Simulation summary

According to r²SCAN, Al1 Sb1 Te1 Zn1 in R3m, #160 has a density of 4.88 g/cm³, an energy above competing phases of 9 meV/atom and a cohesive energy of 2.88 eV/atom.
At the GGA-PBEsol level, Ga2 Si1 Ta1 in Cmmm, #65 shows a volume of 15 Å³ per atom.
According to r²SCAN, Cu3 Ir8 Li4 Sb4 Sc3 Sn6 Zr7 in Pm, #6 has a magnetic moment of 0.0 μB per atom.
According to r²SCAN, a (130)-oriented surface of Ca1 Cu4 Y4 Zn1 in P4/m, #83 has a work function of 3.2 eV.